Simulation summary

Within r2SCAN meta-GGA, CoTe$_5$ (P2/m) (at 3 GPa) (remark: without LO-TO splitting) is found to have a highest phonon wavenumber at q = 0 (without LO–TO splitting) of 225 cm^-1.
Sn$_3$Ge$_3$Pb$_2$ (R3m) was studied in DFT-LDA, where its electronic density of states near the Fermi level (within about 0.4 eV) equals 0.106 states/eV per atom.
SrCaCd4Se6 (C2) was studied in GGA-PBEsol, where its ΔH$_f$ equals -0.98 eV atom⁻¹.
chalcopyrite ZnGeP$_2$ (I$\bar{4}$2d) (-1.5% biaxial strain in the (001) plane, other dimensions held) was studied in r2SCAN meta-GGA, where its E$_{strain}$ equals 5.598 meV per atom and its average in-plane normal stress (+ tensile, − compressive) equals -3.109 GPa.
Within rVV10, ZrSn$_2$S$_2$Se$_4$ (P3m1) is found to have a ΔH$_f$ of -0.70 eV atom⁻¹.
P4SeTe5 (C2/m) was studied in PET-OMat-S (machine-learned potential), where its polycrystalline shear modulus in the Voigt-Reuss-Hill approximation equals 19.07 GPa, its modulus of elasticity (Hill average) equals 47.74 GPa, its isotropic Poisson ratio (VRH) equals 0.252, its longitudinal sound speed in the polycrystalline material equals 3.290 km/s, its polycrystalline transverse sound velocity equals 1.895 km/s and its elastic-constant Debye temperature T$_D$ equals 210.7 K.
Within HSE06+D3, InGaSe$_2$ (P3m1) (at 2 GPa) is found to have a lowest Γ-point phonon frequency excluding acoustic modes (imaginary reported as negative) of 22.49 cm^-1.
Within HSE06 hybrid DFT, MgZn$_8$ (I4/mmm) is found to have an average volume per atom of 15.8 Å³ per atom.
Within TM, CuHg$_2$AlSe$_2$S$_2$ (Fmm2) (remark: doubtful: the gap is so narrow that the bands may be inverted) is found to have a hole effective mass (harmonic mean over directions) of 0.147 m_e.
Ga$_2$AlPSb$_2$ (Imm2) was studied in HSE06 hybrid DFT, where its average volume per atom equals 25.8 Å³ per atom.
NaCuAsO$_4$ (I$\bar{4}$) was studied in GGA-PBEsol, where its ΔH$_f$ equals -1.21 eV atom⁻¹.
Ti$_4$RuPd (P4/mmm) (-3% biaxial strain in the (001) plane, other dimensions held) was studied in GGA-PBEsol, where its lowest Γ-point phonon frequency excluding acoustic modes (imaginary reported as negative) equals 113.3 cm^-1.